HSE06, of the electrons alone, at long wavelengths gives cubic BiTl2NaF6 (Fm-3m) a birefringence of 0.000 and a refractive index of 1.650.
HSE06, of the electrons alone, at long wavelengths gives Li4WO5 (I4) a birefringence of 0.041 and a refractive index of 1.909.
r2SCAN, of the electrons alone, at long wavelengths predicts that tetragonal GaAgI4 (I-4) has a birefringence of 0.053 and a refractive index of 2.080.
r2SCAN, of the electrons alone, at long wavelengths gives CaGeP2S6 (P21) a birefringence of 0.211 and a refractive index of 2.484.
r2SCAN, of the electrons alone, at long wavelengths gives trigonal Be6Li6K8GeF30 (P3) a birefringence of 0.003 and a refractive index of 1.352.
r2SCAN, of the electrons alone gives Sb3AsO6 (P1) a birefringence of 0.199 and a refractive index of 2.107.
r2SCAN, of the electrons alone, at long wavelengths predicts that orthorhombic CdLuCsTe3 (Cmcm) has a birefringence of 0.425 and a refractive index of 2.468.
r2SCAN, of the electrons alone, at long wavelengths predicts that orthorhombic ScCdCsTe3 (Cmcm) has a birefringence of 0.616 and a refractive index of 2.648.